Task: estimate the r2SCAN+rVV10 result for WCl5 over Ru(0001) partly covered by a (2×2) O adlayer of one-quarter monolayer in hcp threefold hollows (adsorbed without dissociation, 0.99/nm²).
Answer: net QTAIM charge of the adsorbate -0.39 e, adsorption-induced work function change 0.65 eV and adsorbate spin magnetic moment from Hirshfeld partitioning (absolute value) 1.04 Bohr magnetons